First-principles data

formula; symmetry; method; spin moment of Nb [μB]; spin moment of Co [μB]
C15 NbCo2; Fd-3m; optB88-vdW; 0.00; 0.00